According to SOGGA, K_Ba in Ba1 Ga6 Mg2 (No. 71) (1 in 4) (remark: doubtful: it includes the strain energy of another functional's geometry) has a substitution energy E_sub of 1.52 eV.

At the DFT-HSE06 level, the Al2 Ba3 Ge4(010) surface (No. 12) (8.7 Å film) (remark: doubtful) shows a calculated bandgap of 0.17 eV.

At the PET-OMat-S (machine-learned potential) level, Pt3Sn4 (C2/m) shows a B0 of 95 GPa.

At the DFT-PBEsol level, SrIrSi (P4/nmm) shows an atomic volume of 23.1 Å³ per atom.